layered hexagonal (held flat) ZnO with Cd on 8.33% of the cation sites, clamped to the wurtzite phase's (0001) plane at -2% biaxial strain, one quasi-random Zn44Cd4O48 cell
functional: DFT-LDA
remark: not checked against measurements
cell parameter a: 3.153 Å
c-axis lattice constant: 5.369 Å

rs-AlN with 16.7 cation% Ga and 16.7 cation% Lu, cell and ions relaxed to zero stress, single Al32Ga8Lu8N48 SQS cell
functional: DFT-LDA
remark: not checked against measurements
cell parameter a: 4.184 Å

Ba,Ta-codoped polar orthorhombic Hf0.5Zr0.5O2 (Pca2₁) with 3.12% Ba and 6.25% Ta on the cation sites, cell and ions relaxed to zero stress, single Zr15Hf14Ta2BaO64 SQS cell
functional: r2SCAN meta-GGA
remark: not checked against measurements
cell parameter a: 5.287 Å
b lattice parameter: 5.069 Å
c-axis lattice constant: 5.099 Å

layered hexagonal GaN alloyed with Lu (33.3% of the cation sublattice), flat layers imposed, lattice-matched in plane to wurtzite (0001), biaxially strained by +1%, one SQS supercell (Ga32Lu16N48)
functional: r2SCAN meta-GGA
remark: not checked against measurements
cell parameter a: 3.399 Å
c-axis lattice constant: 4.967 Å